Calculated properties

crystal	case	theory	remark	E<sub>pot</sub> relative to the resting slab plus the isolated projectile [eV]
rearranged form of bare β-Si3N4(0001)	one impact of a neutral 15 eV Ar atom, incident along the normal, aimed at a point 0.1 Å from the highest Si atom, on a line that passes 0.10 Å from Si 0.6 Å below the top and 1.66 Å from N at the top, slab at 0 K, at the moment of the greatest force on the projectile	DFT (r2SCAN)	not checked against measurements; one trajectory, not a mean	9.14